Calculated properties

crystal, case, theory, remark, "vacuum level shift relative to the unmodified surface, referenced to the electrostatic potential deep in the slab [eV]"
4H-SiC(11-20) with 29.8 O per nm² adsorbed onto the initially bare surface, simulation cell with a 1.07 nm² cross-section parallel to the surface, rev-vdW-DF2//r2SCAN+rVV10, "a rebuilt layer, which a real surface needn't reach; r2SCAN+rVV10 missed its lab check on level shifts", 1.32